Computed values

## layered hexagonal ZnO co-doped with 16.7 cat% Na and 16.7 cat% Al, held flat, 0 GPa, Zn32Na8Al8O48 quasirandom supercell, single configuration
GGA-PBEsol results
remark: not checked against measurements
energy relative to the wurtzite phase: 73.0 meV per formula unit

## layered hexagonal polymorph of AlN (kept unbuckled) with indium on 16.7% of all metal sites and every other basal plane left dopant-free, fully relaxed Al40In8N48 supercell
r²SCAN+rVV10 results
remark: not checked against measurements
energy relative to the wurtzite phase: 334.2 meV per formula unit

## zinc blende Al0.83Sc0.17N with O on 6.25% of the anion sites and compensating vacancies on 2.08% of the cation sites, stress-free, one quasi-random Al39Sc8N45O3 cell
r²SCAN+rVV10 results
remark: not checked against measurements
energy relative to the wurtzite phase: 73.5 meV per formula unit

## layered hexagonal polymorph of AlN (kept unbuckled) with boron on 8.33% of all metal sites and every other basal plane left dopant-free, fully relaxed Al44B4N48 supercell
r²SCAN results
remark: not checked against measurements
energy relative to the wurtzite phase: 270.7 meV per formula unit

## halite-type AlN with chromium replacing 16.7% of the host cations, 0 GPa, Al40Cr8N48 quasirandom supercell, single configuration
DFT-LDA results
remark: the same calculation in r2SCAN+rVV10 missed its lab check; an electronic state is unsure
energy relative to the wurtzite phase: -27.8 meV per formula unit

## halite-type AlN with yttrium replacing 8.33% of the host cations, 0 GPa, Al44Y4N48 quasirandom supercell, single configuration
HSE06 on r²SCAN+rVV10 geometries results
remark: the same calculation in r2SCAN+rVV10 missed its lab check
energy relative to the wurtzite phase: 328.3 meV per formula unit

## zincblende GaN with 4.17% Sc cation substitution, 0 GPa, Ga46Sc2N48 quasirandom supercell, single configuration
DFT-LDA results
remark: not checked against measurements
energy relative to the wurtzite phase: 15.0 meV per formula unit

## zinc blende GaN with Ca on 16.7% of the cation sites and Ta on 8.33% of the cation sites, stress-free, one quasi-random Ga36Ca8Ta4N48 cell
r²SCAN results
remark: not checked against measurements
energy relative to the wurtzite phase: 89.4 meV per formula unit